ZnF2 adsorbed on Ir(111); rev-vdW-DF2 (remark: this method missed its lab check on binding energies); adsorption free energy in the harmonic approximation at 200 °C and 10 Pa -0.28 eV; adsorption free energy in the harmonic approximation at 300 °C and 10 Pa -0.06 eV; adsorption free energy in the harmonic approximation at 400 °C and 10 Pa 0.15 eV
adsorbed atomic Br on Al-terminated Al3Ti(110); RPBE//rev-vdW-DF2 (remark: the same calculation in rev-vdW-DF2 missed its lab check on binding energies); adsorption free energy in the harmonic approximation at 200 °C and 10 Pa -1.86 eV; adsorption free energy in the harmonic approximation at 300 °C and 10 Pa -1.66 eV; adsorption free energy in the harmonic approximation at 400 °C and 10 Pa -1.46 eV
BH3 adsorbed on Ru(10-11); rev-vdW-DF2 (remark: this method missed its lab check on binding energies); adsorption free energy in the harmonic approximation at 200 °C and 10 Pa -1.84 eV; adsorption free energy in the harmonic approximation at 300 °C and 10 Pa -1.59 eV; adsorption free energy in the harmonic approximation at 400 °C and 10 Pa -1.34 eV
RuCl4 adsorbed on Al-terminated RuAl(100); rev-vdW-DF2 (remark: this method missed its lab check on binding energies); adsorption free energy in the harmonic approximation at 200 °C and 10 Pa -5.41 eV; adsorption free energy in the harmonic approximation at 300 °C and 10 Pa -5.12 eV; adsorption free energy in the harmonic approximation at 400 °C and 10 Pa -4.84 eV
AlCp adsorbed on Al-terminated γ-TiAl(110); rev-vdW-DF2 (remark: this method missed its lab check on binding energies); adsorption free energy in the harmonic approximation at 200 °C and 10 Pa -0.80 eV; adsorption free energy in the harmonic approximation at 300 °C and 10 Pa -0.56 eV; adsorption free energy in the harmonic approximation at 400 °C and 10 Pa -0.33 eV
chd adsorbed on Si-terminated TiSi(210) (axes b < c < a), chd: 1,3-cyclohexadiene; r²SCAN+rVV10//rev-vdW-DF2 (remark: the same calculation in rev-vdW-DF2 missed its lab check on binding energies); adsorption free energy in the harmonic approximation at 200 °C and 10 Pa 0.11 eV; adsorption free energy in the harmonic approximation at 300 °C and 10 Pa 0.39 eV; adsorption free energy in the harmonic approximation at 400 °C and 10 Pa 0.66 eV
atomic Br adsorbate/TiN(100) (mixed N/Ti termination); RPBE//rev-vdW-DF2 (remark: the same calculation in rev-vdW-DF2 missed its lab check on binding energies); adsorption free energy in the harmonic approximation at 200 °C and 10 Pa -2.14 eV; adsorption free energy in the harmonic approximation at 300 °C and 10 Pa -1.94 eV; adsorption free energy in the harmonic approximation at 400 °C and 10 Pa -1.74 eV
H2 on the mixed aluminum/rhodium-terminated RhAl (110) surface; RPBE//rev-vdW-DF2 (remark: the same calculation in rev-vdW-DF2 missed its lab check on binding energies); adsorption free energy in the harmonic approximation at 200 °C and 10 Pa 0.65 eV; adsorption free energy in the harmonic approximation at 300 °C and 10 Pa 0.85 eV; adsorption free energy in the harmonic approximation at 400 °C and 10 Pa 1.04 eV
AlHBr2 adsorbed on the W (110) facet; r²SCAN+rVV10//rev-vdW-DF2 (remark: the same calculation in rev-vdW-DF2 missed its lab check on binding energies; some starts fell apart, so it may be short-lived); adsorption free energy in the harmonic approximation at 200 °C and 10 Pa -2.05 eV; adsorption free energy in the harmonic approximation at 300 °C and 10 Pa -1.78 eV; adsorption free energy in the harmonic approximation at 400 °C and 10 Pa -1.52 eV
PtF5 on the Si-terminated PtSi(011) surface (axes b < a < c); optB88-vdW//rev-vdW-DF2 (remark: the same calculation in rev-vdW-DF2 missed its lab check on binding energies; some starts fell apart, so it may be short-lived); adsorption free energy in the harmonic approximation at 200 °C and 10 Pa -5.19 eV; adsorption free energy in the harmonic approximation at 300 °C and 10 Pa -4.92 eV; adsorption free energy in the harmonic approximation at 400 °C and 10 Pa -4.66 eV
NiCp(NO) adsorbed on Ni/Si-terminated NiSi(111); rev-vdW-DF2 (remark: this method missed its lab check on binding energies); adsorption free energy in the harmonic approximation at 200 °C and 10 Pa -1.43 eV; adsorption free energy in the harmonic approximation at 300 °C and 10 Pa -1.16 eV; adsorption free energy in the harmonic approximation at 400 °C and 10 Pa -0.88 eV
MoH2Cp2 adsorbed on Mo/N-terminated β-Mo2N(001); rev-vdW-DF2 (remark: this method missed its lab check on binding energies); adsorption free energy in the harmonic approximation at 200 °C and 10 Pa -2.58 eV; adsorption free energy in the harmonic approximation at 300 °C and 10 Pa -2.28 eV; adsorption free energy in the harmonic approximation at 400 °C and 10 Pa -1.99 eV
MoF3/MoSi2(10-11) (hexagonal phase, Si termination); RPBE//rev-vdW-DF2 (remark: the same calculation in rev-vdW-DF2 missed its lab check on binding energies; the surface itself rearranges; a bond is so stretched that an adsorbate may be little more than its pieces; some starts fell apart, so it may be short-lived); adsorption free energy in the harmonic approximation at 200 °C and 10 Pa -1.20 eV; adsorption free energy in the harmonic approximation at 300 °C and 10 Pa -0.93 eV; adsorption free energy in the harmonic approximation at 400 °C and 10 Pa -0.65 eV
HCN adsorbed on Rh(211); optB88-vdW//rev-vdW-DF2 (remark: the same calculation in rev-vdW-DF2 missed its lab check on binding energies); adsorption free energy in the harmonic approximation at 200 °C and 10 Pa -0.80 eV; adsorption free energy in the harmonic approximation at 300 °C and 10 Pa -0.54 eV; adsorption free energy in the harmonic approximation at 400 °C and 10 Pa -0.28 eV
CH3CH2CHCH2 adsorbed on the Mo (110) facet; rev-vdW-DF2 (remark: this method missed its lab check on binding energies); adsorption free energy in the harmonic approximation at 200 °C and 10 Pa -0.59 eV; adsorption free energy in the harmonic approximation at 300 °C and 10 Pa -0.30 eV; adsorption free energy in the harmonic approximation at 400 °C and 10 Pa -0.02 eV
AlH2(acac) adsorbed on Al-terminated θ-CuAl2(001), acac: acetylacetonate; optB88-vdW//rev-vdW-DF2 (remark: the same calculation in rev-vdW-DF2 missed its lab check on binding energies; the surface itself rearranges); adsorption free energy in the harmonic approximation at 200 °C and 10 Pa -0.88 eV; adsorption free energy in the harmonic approximation at 300 °C and 10 Pa -0.56 eV; adsorption free energy in the harmonic approximation at 400 °C and 10 Pa -0.24 eV
TiCl4 adsorbate on a Si/Ti-terminated (131) slab of C54-type TiSi2 (bulk axes a < b < c); RPBE//rev-vdW-DF2 (remark: the same calculation in rev-vdW-DF2 missed its lab check on binding energies); adsorption free energy in the harmonic approximation at 200 °C and 10 Pa -0.19 eV; adsorption free energy in the harmonic approximation at 300 °C and 10 Pa 0.08 eV; adsorption free energy in the harmonic approximation at 400 °C and 10 Pa 0.35 eV
adsorbed atomic Cl on Si-terminated NbSi2(10-12); optB88-vdW//rev-vdW-DF2 (remark: the same calculation in rev-vdW-DF2 missed its lab check on binding energies); adsorption free energy in the harmonic approximation at 200 °C and 10 Pa -2.66 eV; adsorption free energy in the harmonic approximation at 300 °C and 10 Pa -2.45 eV; adsorption free energy in the harmonic approximation at 400 °C and 10 Pa -2.24 eV
atomic Br adsorbate/Al3Sc(111) (mixed Al/Sc termination); optB88-vdW//rev-vdW-DF2 (remark: the same calculation in rev-vdW-DF2 missed its lab check on binding energies); adsorption free energy in the harmonic approximation at 200 °C and 10 Pa -2.58 eV; adsorption free energy in the harmonic approximation at 300 °C and 10 Pa -2.38 eV; adsorption free energy in the harmonic approximation at 400 °C and 10 Pa -2.18 eV
Al(N(CH3)2)2(EtCp) adsorbed on Al/Ni-terminated NiAl(110); rev-vdW-DF2 (remark: this method missed its lab check on binding energies); adsorption free energy in the harmonic approximation at 200 °C and 10 Pa -0.86 eV; adsorption free energy in the harmonic approximation at 300 °C and 10 Pa -0.51 eV; adsorption free energy in the harmonic approximation at 400 °C and 10 Pa -0.16 eV
Al(N(CH3)2)Br2* on Al-terminated Al3Ta(110); optB88-vdW//rev-vdW-DF2 (remark: the same calculation in rev-vdW-DF2 missed its lab check on binding energies); adsorption free energy in the harmonic approximation at 200 °C and 10 Pa -1.36 eV; adsorption free energy in the harmonic approximation at 300 °C and 10 Pa -1.07 eV; adsorption free energy in the harmonic approximation at 400 °C and 10 Pa -0.78 eV
AlH2I adsorbed on Al/Co-terminated CoAl(110); RPBE//rev-vdW-DF2 (remark: the same calculation in rev-vdW-DF2 missed its lab check on binding energies; some starts fell apart, so it may be short-lived); adsorption free energy in the harmonic approximation at 200 °C and 10 Pa -1.75 eV; adsorption free energy in the harmonic approximation at 300 °C and 10 Pa -1.50 eV; adsorption free energy in the harmonic approximation at 400 °C and 10 Pa -1.26 eV
O2/HfSi(210) (Si termination, lattice parameters b < c < a); optB88-vdW//rev-vdW-DF2 (remark: the same calculation in rev-vdW-DF2 missed its lab check on binding energies; some starts fell apart, so it may be short-lived); adsorption free energy in the harmonic approximation at 200 °C and 10 Pa -1.79 eV; adsorption free energy in the harmonic approximation at 300 °C and 10 Pa -1.55 eV; adsorption free energy in the harmonic approximation at 400 °C and 10 Pa -1.32 eV
single-atom Cl adsorbate on the Si termination of tetragonal WSi2(112); optB88-vdW//rev-vdW-DF2 (remark: the same calculation in rev-vdW-DF2 missed its lab check on binding energies); adsorption free energy in the harmonic approximation at 200 °C and 10 Pa -2.82 eV; adsorption free energy in the harmonic approximation at 300 °C and 10 Pa -2.62 eV; adsorption free energy in the harmonic approximation at 400 °C and 10 Pa -2.42 eV